First-principles data

Crystal & System & Method & Remark & Result \\
\hline
amorphous InGaZnO4 of low density (5.53 g/cm³) & O atom (bonded to 1 Ga and 2 Zn; 3.58 Å from the defect) at interstitial H (charge +1; as a hydroxyl; nearest metals Zn at 2.5 Å, Zn at 2.5 Å, In at 2.8 Å, Zn at 3.4 Å and In at 3.5 Å) & HSE06 on r2SCAN geometries & such values missed their lab check; a learned potential made the glass & ¹⁷O quadrupole coupling C_Q (eQV_zz/h) 5.55 MHz \\
m-HfO2 & point defect N_O, 4-fold Hf-coordinated O site, mean distance 2.20 Å, total magnetic moment 1 μB for q = 0 and 0 μB for q = -1, metastable configuration for q = 0 & DD-r2SCAN & one charge is never the lowest (negative U); such values missed their lab check & photoluminescence linewidth at 0 K for recombination of a conduction-band electron with the defect in charge state 0 0.55 eV \\
amorphous In-Zn oxide (In:Zn = 1:1) & O atom (bonded to 1 In and 3 Zn; 3.87 Å from the defect) at interstitial H (charge -1; as a hydroxyl; nearest metals In at 2.6 Å, In at 2.6 Å, Zn at 2.7 Å, In at 2.7 Å and Zn at 2.7 Å) & LAK on r2SCAN geometries & such values missed their lab check; a learned potential made the glass; the structure isn't a minimum in HSE06; it may ionize in a larger cell; metals trap two of the electrons, and in HSE06 such forms are almost never as stable as charge +1; includes a lasting rearrangement of the glass & ¹⁷O quadrupole coupling C_Q (eQV_zz/h) -1.99 MHz \\
atomic C adsorbed on Al/Ni-terminated NiAl(110) precovered with 4.3 CO per nm² & surface cell area 0.94 nm² & optB88-vdW//rev-vdW-DF2 & the same calculation in rev-vdW-DF2 missed its lab check on clean surfaces & formation energy w.r.t. CH4(g) + H2(g) 2.26 eV; shift in adsorption energy vs. the clean surface (positive if weaker) 0.25 eV \\
a-InGaZnO (In:Ga:Zn = 1:3:6) & O atom (bonded to 2 Ga and 1 Zn; 3.43 Å from the defect) at an O vacancy holding one H (charge +1; as H on metal; the missing O was bonded to 1 Ga and 3 Zn; nearest metals Zn at 1.7 Å, Zn at 1.9 Å, Zn at 2.2 Å, Ga at 2.9 Å and Zn at 2.9 Å) & HSE06 on r2SCAN geometries & such values missed their lab check; a learned potential made the glass & ¹⁷O quadrupole coupling C_Q (eQV_zz/h) 4.63 MHz \\
first transition state in the aqueous cleavage of the Si-H bond of Si(SiH3)(NH2)(OH)-H (a cluster model of silicon with nitrogen) by OH⁻ & 3 further explicit waters, etchant at 1 mol/L, associative path; at this point: Si-O forms and H transfer & ωB97M-V/SMD//B3LYP-D4 & - & Si(central)–H(leaving) Wiberg index 0.85; intrinsic atomic orbital (IAO) charge on the Si center 1.16 e; leaving-hydrogen IAO charge -0.23 e; Wiberg bond index of the forming Si–O bond 0.15 \\
ion-pair production in the gas phase (e + W(C6H6)(CO)3 → C6H6⁺ + W(CO)3⁻ + e) & - & ωB97M-V//ωB97X-D3(BJ) & not checked against measurements & thermochemical threshold E_th(0 K) 10.83 eV \\
single Ru atom adsorbed on W(110) & - & transition-state theory on r2SCAN+rVV10 & this method missed its lab check on barriers & rate constant k_hop(25 °C) per path, easiest direction 0.0028 s⁻¹; rate constant k_hop(100 °C) per path, easiest direction 2.6 s⁻¹; rate constant k_hop(250 °C) per path, easiest direction 6500 s⁻¹; rate constant k_hop(400 °C) per path, easiest direction 490000 s⁻¹ \\